Calculated properties

Q: What does MACE-MPA-0 (machine-learned potential) give for Ta2NbAu6Ga3 [Cmmm, #65] (remark: doubtful: the cell and its end members may not have kept one structure)?
A: The energy of mixing from NbAu2Ga and TaAu2Ga in the P4/mmm structure is 1.511 meV/atom.

Task: estimate the r2SCAN result for YNiMnZn [R3m, #160].
Answer: density of states within about 0.2 eV of the Fermi level 0.513 states/eV per atom, mean Fermi velocity 3.706 10⁵ m/s, spin polarisation near the Fermi level 8.43 % and largest spin moment on one atom 3.843 μB

Task: estimate the r2SCAN result for La2Mn2O3Te2 [I4/mmm, #139] (-2.4% biaxial (100) strain at constant perpendicular cell length).
Answer: lowest optical phonon at the zone centre (negative if imaginary) 68.56 cm⁻¹

Q: What does HSE06+D3 give for HfS3 [P21/m] (remark: without LO-TO splitting)?
A: The top optical phonon is 554 cm-1.
Experiment gives HfS3 (P21/m) a highest zone-centre phonon of 527 cm⁻¹ (298 K, Ag mode, Raman).

Q: What does PBEsol give for Y2BiTe [R-3m]?
A: The computed band gap is 0.00 eV.

Q: What does PBEsol give for ZrTiPt [I4mm]?
A: The bulk modulus is 161 GPa.

Q: What does MACE-MPA-0 (machine-learned potential) give for EuMn2Sb2 [P3m1, #156] (remark: without LO-TO splitting)?
A: The top optical phonon is 138 cm-1.

Task: estimate the AM05 result for Sc3Ag2Zn [P4/mmm].
Answer: energy of formation -0.31 eV/atom